formula  symmetry  case  functional  remark  result
trimethylsilane (3MS) adsorbed on clean nickel(111)  -  molecular adsorption, coverage 1.20 nm⁻²  r2SCAN+rVV10  at best metastable, as a reacted form is lower in r2SCAN+rVV10  minimum nonbonded H(ads)···Ni(surf) distance 2.35 Å
zinc-blende GaAs  -  complex formed by a zinc substitutional on gallium and a gallium-on-arsenic antisite (Zn_Ga–Ga_As), charge state 0, total spin 1/2, point group approx. Cs  r2SCAN on HSE06 geometries  probably depends on the cell's size  net spin magnetization summed over all As sites 0.47 electrons; net spin magnetization summed over all Ga sites 0.53 electrons; net spin magnetization summed over all Zn sites 0.00 electrons
[Ru(CH2N5)(CH3N5)(OH)2(H2O)2]⁰(aq)  -  octahedral, doublet, ligand bound by 2 ring N, protonated at ring N; ligand, in any protonation state: 5-aminotetrazolate  ωB97M-V/SMD//B3LYP-D4 with no outer waters  -  IAO-derived charge on the ruthenium atom 1.23 e; IAO fragment charge of the CH2N5 ligand -0.66 e; IAO fragment charge of the CH3N5 ligand 0.18 e; IAO charge per coordinated OH group (avg.) -0.52 e; average net charge per water ligand from IAO population analysis 0.14 e; highest IAO charge on any H atom 0.438 e
4H-SiC  P63mc  interstitial Ru, 4H polytype, charge +1, spin 1/2, about Cs symmetry, nucleus: Ru with 6 Si at 2.14 to 2.63 Å and 6 C at 2.19 to 2.35 Å, part of the defect and with the most spin  HSE  transition-metal guests' couplings missed their lab check; the orbital term is left out, and may be large  isotropic hyperfine coupling constant a_iso for ruthenium-101 55.2 MHz; ¹⁰¹Ru anisotropic hyperfine constant b (A∥ = a + 2b) -26.2 MHz
clean Ir(111) surface  -  band of the rock of CH3 bonded to C (mixed with the twist of CH2 bonded to C and Ir; the higher in wavenumber of 2 such; one mode per cell) at the reacting site before the step Et* + H* → C2H6 (earlier: C2H6 dissociates at a bond to H), A_cell = 1.0 nm²  r2SCAN+rVV10  not checked against measurements  per-cell infrared absorption intensity for light polarized normal to the surface 0.0 km/mol
In-Ga-Zn oxide (amorphous, 5:1:3 metal atomic ratio)  -  O atom (neighbours Zn at 2.00 Å (which has 4 O), In at 2.18 Å (6 O), In at 2.22 Å (6 O), In at 2.25 Å (5 O)), pristine structure from quench run 5, 1 eV line broadening, absolute energy scale set by the measured peak of ZnO  r2SCAN with a full core hole  not checked against measurements; a learned potential made the glass  O K-edge XAS peak cross-section (1st of 2 peaks) 0.82 Mb; O K-edge absorption cross section at the 2nd of 2 peaks 0.98 Mb
low-cristobalite SiO2 (101) facet terminated by single silanols at 4.9/nm²  -  Co atom (in C8H17CoN2; bonded to 2 N, and to 2 O of the surface) of the adsorbed product of the step O-H* + Co(iPr-amd)2 → O-Co(iPr-amd)* + HiPr-amd (iPr-amd = N,N'-diisopropylacetamidinato), adsorbed at an areal density of 0.61/nm²  HSE06 ΔSCF on r2SCAN+rVV10 geometries  not checked against measurements; the product may have lower forms; less sure, as electrons probably drifted into a level that the hole pulls down; about the mean of a spin-split line; functionals disagree widely; less sure for a transition metal in a compound  Co 2p3/2 CLS vs. Co bonded to 7 C in the free CoCp(CO)2 molecule 0.30 eV
rutile TiO2 with 2 Y for Ti and 1 Mo for Ti in 16 formula units  -  lowest arrangement found, stress-free, space group P1, the ideal rutile cell's axes a ≤ b, single domain at 0 K and fixed strain  GGA-PBEsol  the same calculation in r2SCAN+rVV10 missed its lab check; the rutile cell is partly reconstructed; the rutile cell can't hold a distortion that may lower it; seems to include a switch that may be irreversible; the cell is polar, so this may be a frozen ferroelectric's response; undoped rutile TiO2 comes out much too soft  ε_r along c between E = −1 and +1 MV/cm 334; ΔP_c at 1 MV/cm (E ∥ c, stiffer sense) 19.53 μC cm⁻²; energy storage density at 1 MV/cm in the stiffer direction along the c axis 10.07 J/cm³; polarization change ΔP from 0 to 1 MV/cm along the softer of the ±c directions 39.51 μC cm⁻²; volumetric energy density stored on charging to 1 MV/cm along c with the softer bias polarity 12.76 J/cm³
Ga7AlAs8  F-43m  P on As's site, an ordered alloy, on the 16e site with 1 Al + 3 Ga neighbours at a mean 2.45 Å  DD-RSH-CAM  -  stable dopant charge state q (the only one) 0.00 e
SiFI3 adsorbed on Si/Ti-terminated C54-TiSi2(131) (axes a < b < c)  -  -  RPBE//rev-vdW-DF2  the same calculation in rev-vdW-DF2 missed its lab check; an adsorbate has partly split; close to its periodic image, so may depend on the cell's size; some starts fell apart, so it may be short-lived  surface binding energy of the adsorbate, E_b (negative if bound) -1.13 eV; E_form using HF, SiH4, HI and H2 gases as references -3.94 eV
Ru(0001) surface with a monolayer of hydrogen adsorbed at fcc hollow sites  -  Hf atom (in a molecule with no bond to the surface; bonded to 4 I) of intact adsorbed HfI4, adsorbed at an areal density of 0.99/nm²  RPBE ΔSCF on r2SCAN+rVV10 geometries  not checked against measurements; a charge-transfer final state, so the main line may lie higher; less sure for a transition metal in a compound  XPS chemical shift of Hf 4f7/2 vs. Hf bonded to 4 I in HfI4(g) (adsorbate-free surface work function added) -1.73 eV
wurtzite GaN  -  complex formed by a tin substitutional on gallium and a manganese substitutional on gallium (Sn_Ga–Mn_Ga), N↑ − N↓ equivalent to 3 μB at q = +2 and 4 μB at q = +1  HISS  the pair isn't bound at some charges; such values missed their lab check  reorganisation energy λ for q = +2, starting at the q = +1 equilibrium geometry 0.59 eV; Huang–Rhys factor in charge state +2, starting from the geometry of charge state +1 11; effective phonon energy ħΩ in charge state +2, along the +2/+1 configuration coordinate 45 meV; reorganisation energy λ for q = +1, starting at the q = +2 equilibrium geometry 0.75 eV; Huang–Rhys factor in charge state +1, starting from the geometry of charge state +2 14; effective phonon energy ħΩ in charge state +1, along the +2/+1 configuration coordinate 49 meV
amorphous silicon oxycarbide with 9% C and no H (modelled as Si42C10O64)  -  reaction Si-C + HCl → Si-Cl + H-C of one molecule with one Si-C bond, at one 1.88 Å bond picked for a low product, with the attacked Si bonded to 3 O and 1 C, and the leaving C to 4 Si at angles of 108°, 110° and 128° to the bond, before the molecule comes  r2SCAN+rVV10  the glass is a bond-switching model  Bader effective charge of the Si being attacked 3.13 e; Bader charge of the leaving carbon -2.72 e
SiMe3Cl adsorbed on bare tetragonal W2N(001), of the β-Mo2N type  -  molecular adsorption, coverage 0.68 nm⁻²  r2SCAN+rVV10  this method missed its lab check; the surface is metastable, as it has a lower form; at best metastable, as a reacted form is lower in r2SCAN+rVV10  adsorption energy, negative when adsorption is favourable -1.00 eV
O_N point defect near the interface of SiO2 on Si3N4  -  z = 2.4 Å into a-Si3N4 (z = 0 at interface 2), bonding neighbors: 3 Si  TASK  one site in one model; shallow levels aren't counted  thermodynamically stable charge state for all Fermi levels in the gap of amorphous Si3N4 1 e
In-Ga-Zn oxide (amorphous, 2:1:2 metal atomic ratio)  -  O atom (of those within 4 Å) whose 1s level changes most at an O vacancy holding one H (charge -1; with two electrons trapped on metals)  HSE06 ΔSCF on r2SCAN geometries  not checked against measurements; a learned potential made the glass; most sites may ionize in a larger cell; some sites aren't minima in HSE06; some sites include a lasting rearrangement of the glass; most sites are probably less stable than at charge +1  1σ scatter in ΔE_B(O 1s) over 25 sites 0.58 eV
clean monoclinic HfO2(-111) surface  -  one impact of a neutral 50 eV Ar atom, incident at 75° from the normal, on a line that passes 0.52 Å from O at the top and 1.84 Å from Hf 0.9 Å below the top, slab at 0 K  RPBE on r2SCAN geometries  not checked against measurements; one trajectory, not a mean; too near zero to tell its sign  reaction energy for initial slab + free projectile → relaxed slab + outgoing species at rest -0.03 eV
wet chemical oxidation of the Al-P bond in AlP (cluster model AlCl2(H2O)-PH2) by aqueous Br2  -  microsolvated by 3 additional H2O, c(etchant) = 1 mol/L, oxidation in multiple steps  r2SCAN-D4/SMD//B3LYP-D4  this method missed its lab check; rough, as its top isn't a saddle; the metal has fewer neighbors than in many solids, so may react far more easily than its film; the metal may hold too few waters; ωB97M-V's barriers on metals are below measured ones  effective activation Gibbs energy at 25 °C (maximum rise above the lowest preceding minimum, reactants included) 8.4 kJ/mol; log10 of the pseudo-first-order Eyring rate constant per bond in s⁻¹ at 25 °C and 1 mol/L etchant 11.3
amorphous In-Ga-Zn oxide (In:Ga:Zn = 5:1:6)  -  O atom (bonded to 2 In, 1 Ga and 1 Zn at 1.84 to 2.33 Å), defect-free, quenched sample 5  r2SCAN with semicore states  such values missed their lab check; a learned potential made the glass  nuclear quadrupole coupling constant C_Q of ¹⁷O 3.79 MHz
bare monoclinic ZrO2(-111)  -  reaction AlMe2(OiPr) → AlMe(OiPr)* + Me* (dissociative adsorption), lateral cell size 1.33 nm²  RPBE//r2SCAN+rVV10  not checked against measurements  reactant adsorption energy (negative if bound) -1.34 eV; relative energy of the product (non-interacting reactants taken as zero) -0.79 eV; reaction energy referenced to the separated reactants, for the most favorable site found -0.75 eV
alpha-Ga2O3  -  carbon substitutional on oxygen (C_O), defect charge -1, spin magnetic moment 1 μ_B  r²SCAN  -  carbon–gallium distance for the 2 closest gallium neighbors 1.93 Å; longitudinal force constant Φ_L(C–Ga) for the 2 Ga atoms nearest to C 12.8 eV/Å²; distance from C to each of its 3rd to 4th closest Ga neighbors 2.05 Å; C–Ga stretching force constant for the 3rd to 4th nearest Ga atoms 5.2 eV/Å²
In-Ga-Zn oxide (amorphous, 4:1:1 metal atomic ratio)  -  O atom (bonded to 3 In at 2.12 to 2.20 Å), non-defective cell, melt-quench realization 5  LAK on r2SCAN geometries  such values missed their lab check; a learned potential made the glass  nuclear quadrupole coupling constant C_Q of ¹⁷O 2.91 MHz
diamond cubic Si  Fd-3m  Au on Si's site next to S on Si's site, charge 0, spin 1/2, about Cs symmetry, nucleus: Si with 4 Si at 2.32 to 2.36 Å, 3.83 Å from the atom with the most spin, mean of 2 alike  r2SCAN on HSE06 geometries  the isotropic part lacks core polarization  ²⁹Si a_iso -23.4 MHz; ²⁹Si anisotropic HFCC A_aniso (A∥ = A_iso + 2A_aniso) -2.65 MHz
wurtzite AlN  P63mc  Ti on Al's site next to Y on Al's site, charge 0, spin 1/2, about Cs symmetry, nucleus: Y with 5 N at 2.16 to 2.90 Å, part of the defect, 3.14 Å from the atom with the most spin  r2SCAN on HSE06 geometries  -  net spin within the atom's Voronoi cell 0.035 electrons